formula  space group  functional  remark  result
Sc2Te3  Fddd  r2SCAN+rVV10  may be too low, without LO-TO splitting  max. phonon frequency 265 1/cm
monoclinic GaVO4  C2/m  r2SCAN meta-GGA  -  vibrational contribution to the free energy at 50 K 75 meV atom⁻¹; vibrational contribution to the free energy at 100 K 74 meV atom⁻¹; vibrational contribution to the free energy at 200 K 67 meV atom⁻¹; vibrational contribution to the free energy at 298 K 52 meV atom⁻¹; vibrational contribution to the free energy at 600 K -27 meV atom⁻¹; vibrational contribution to the free energy at 1000 K -185 meV atom⁻¹